Simulation summary

Q: What does transition-state theory on optB88-vdW//r2SCAN+rVV10 give for the reaction [C2H3O2]* + Hf(NEtMe)4 → NEtMe* + [C2H3O2]Hf(NEtMe)3* (Hf(NEtMe)4 = tetrakis(ethylmethylamido)hafnium) at a full inhibitor layer of acetic acid (bound by AcOH → C2H3O2* + ½ H2; 7.6 per nm²), less one molecule per cell, on bare Ru(0001) (1.57 nm² cell, gas at 10 Pa) (remark: not checked against measurements; from a constrained structure, not a true saddle; with estimated vibrations)?
A: The log10 of the rate constant from the adsorbed state in s⁻¹ at 250 °C is -19.0.

Q: What does r2SCAN-D4/SMD//B3LYP-D4 give for the aqueous cleavage of the Si-Si bond of SiF-Si across the dimer of a nine-atom cage cut from Si(100) and capped with H (a cluster model of silicon) by F⁻ (3 further explicit waters, etchant at 1 mol/L, associative path) (remark: this method missed its lab check)?
A: The ΔG(separated reactants → reactant complex) at 25 °C is 31.7 kJ/mol, the Gibbs free energy of the first intermediate (adduct) relative to the separated reactants at 25 °C is 17.2 kJ/mol, the relative free energy of the bond-cleaved second intermediate bearing a new group on its center (25 °C, sum of isolated reactants set to zero) is 30.7 kJ/mol, the free-energy change for forming the third intermediate (cleaved bond, new group at the reaction centre) from the separated reactants at 25 °C is 27.8 kJ/mol, the Gibbs free energy change at 25 °C from the separated reactants to transition state 4 (H-transfer step) is 31.7 kJ/mol and the Gibbs energy ΔG of the post-reactive complex relative to the reactants at infinite separation (25 °C) is -84.3 kJ/mol.

Task: estimate the r2SCAN+rVV10//rev-vdW-DF2 result for the reaction CH2CH* → CH2* + CH* on Ni(111) (remark: not checked against measurements).
Answer: ΔE of reaction with adsorbates at infinite separation 0.16 eV

Task: estimate the LAK on r2SCAN geometries result for an O atom (bonded to 1 Ga and 2 Zn at 1.83 to 2.00 Å) in underdense amorphous InGaZnO4 of density 5.53 g/cm³ (defect-free, melt-quenched sample 7) (remark: such values missed their lab check; a learned potential made the glass).
Answer: nuclear quadrupole coupling constant C_Q of ¹⁷O -3.48 MHz